DFT results

Crystal; Space group; System; Theory; Remark; Result
beta-Si3N4; P63/m; P on Si's site next to interstitial H, net spin 1 μB at charge +1 and 0 μB at charge 0; HSE06 hybrid DFT; "it has rearranged away from the named sites; one charge is never the lowest (negative U)"; "ΔQ (+1/0) 1.87 amu^½ Å; ΔR_max between charge states +1 and 0 0.51 Å"
4H-SiC; -; N in an interstitial position (N_i), net spin moment: 1 μB for charge 0, 0 μB for charge -1, metastable defect configuration for charge 0; HISS; -; "ΔQ (0/-1) 4.72 amu^½ Å; ΔR_max between charge states 0 and -1 0.64 Å"
wurtzite GaN; -; Ga-site Cd (Cd_Ga), overall spin moment 1 μB when the defect charge is 0, 0 μB when it is -1; DD-r2SCAN; -; "ΔQ (0/-1) 1.44 amu^½ Å; ΔR_max between charge states 0 and -1 0.07 Å"
monoclinic HfO2; No. 14; B in an interstitial position (B_i), net spin moment: 1 μB for charge +2, 0 μB for charge +1, metastable defect configuration for charge +1; HSE06 hybrid DFT; one charge is never the lowest (negative U); "ΔQ (+2/+1) 3.16 amu^½ Å; ΔR_max between charge states +2 and +1 0.20 Å"
O_i near the a-SiO2/a-InGaZnO4 interface; -; in the amorphous InGaZnO4 layer, 6.2 Å away from interface 2, +2 state bound to 1 In + 1 O + 1 Zn, -2 state to 2 Ga + 1 In + 1 Zn; HSE06 hybrid DFT; "one site in one model; a metastable level; not converged with the cell's size; an unsure charge correction; this method missed its lab check; includes rebonding"; ΔQ (+2/+1) 21.5 amu^½ Å
indium gallium zinc oxide InGaZnO4; No. 10; Ga-site vanadium, cation-ordered structure, total magnetic moment 1 μB for q = +1 and 2 μB for q = 0; DD-r2SCAN; -; "ΔQ (+1/0) 3.08 amu^½ Å; ΔR_max between charge states +1 and 0 0.30 Å"
β-Ga2O3; No. 12; O monovacancy (V_O), O site type: 3 × Ga at mean 1.91 Å, spin polarization 1 μB at q = +1 and 0 μB at q = 0, metastable minimum used for q = 0; HSE06 hybrid DFT; one charge is never the lowest (negative U); "ΔQ (+1/0) 3.93 amu^½ Å; ΔR_max between charge states +1 and 0 0.32 Å"
c-Si; -; Zn in an interstitial position (Zn_i), overall spin moment 0 μB when the defect charge is +2, 1 μB when it is +1; HSE06 hybrid DFT; -; "ΔQ (+2/+1) 0.29 amu^½ Å; ΔR_max between charge states +2 and +1 0.01 Å"
α-quartz SiO2; P3221; F on O's site, net spin 0 μB at charge +1 and 1 μB at charge 0; HISS; one charge is never the lowest (negative U); "ΔQ (+1/0) 6.12 amu^½ Å; ΔR_max between charge states +1 and 0 0.93 Å"
alpha-Al2O3; No. 167; O-site P (P_O), net spin moment: 1 μB for charge +2, 0 μB for charge +1, metastable defect configuration for charge +1; HSE06 hybrid DFT; one charge is never the lowest (negative U); "ΔQ (+2/+1) 2.30 amu^½ Å; ΔR_max between charge states +2 and +1 0.24 Å"
zinc-blende Si0.5Ge0.5; No. 216; Si-site Pt (Pt_Si), chemically ordered alloy, total spin moment of 2 μ_B in the 0 charge state and 1 μ_B in the -1 charge state; HSE06 hybrid DFT; "the same atoms are lower as another defect; the spin is unsure"; "ΔQ (0/-1) 3.48 amu^½ Å; ΔR_max between charge states 0 and -1 0.16 Å"
HfSiO4; I41/amd; P on Si's site, net spin 1 μB at charge 0 and 0 μB at charge -1; DD-r2SCAN; "one charge is never the lowest (negative U); it has rearranged away from the named sites"; "ΔQ (0/-1) 7.64 amu^½ Å; ΔR_max between charge states 0 and -1 0.97 Å"
zinc-blende GaAs; No. 216; Ga-site Re (Re_Ga), overall spin moment 1 μB when the defect charge is +1, 0 μB when it is 0; HSE06 hybrid DFT; -; "ΔQ (+1/0) 1.04 amu^½ Å; ΔR_max between charge states +1 and 0 0.04 Å"
zinc substituting for hafnium near the interface of amorphous HfO2 on amorphous InGaZn4O7; -; interface 1, depth 1.0 Å into a-HfO2, 5 oxygen neighbors; HSE06 hybrid DFT; "one site in one model; a metastable level; the glass itself may hold the carrier; this method missed its lab check; includes rebonding"; ΔQ (0/-1) 5.4 amu^½ Å
monoclinic ZrO2; -; O monovacancy (V_O), O site type: 3 × Zr at mean 2.09 Å, spin polarization 1 μB at q = +1 and 0 μB at q = 0, metastable minimum used for q = 0; HISS; -; "ΔQ (+1/0) 2.35 amu^½ Å; ΔR_max between charge states +1 and 0 0.17 Å"
bixbyite In2O3; No. 206; In-site Bi (Bi_In), In site type: 6 × O at mean 2.19 Å, spin polarization 0 μB at q = +2 and 1 μB at q = +1, metastable minimum used for q = +2; HSE06 hybrid DFT; -; "ΔQ (+2/+1) 1.57 amu^½ Å; ΔR_max between charge states +2 and +1 0.12 Å"
cubic diamond (C); -; Sb on a lattice site (Sb_C), overall spin moment 0 μB when the defect charge is +1, 1 μB when it is 0; r2SCAN meta-GGA; "one charge would lose its carrier to a band; depends on the cell's size"; "ΔQ (+1/0) 0.60 amu^½ Å; ΔR_max between charge states +1 and 0 0.05 Å"
w-AlN; -; C in an interstitial position (C_i), net spin moment: 0 μB for charge +2, 1 μB for charge +1, metastable defect configuration for charge +2; HISS; -; "ΔQ (+2/+1) 3.62 amu^½ Å; ΔR_max between charge states +2 and +1 0.58 Å"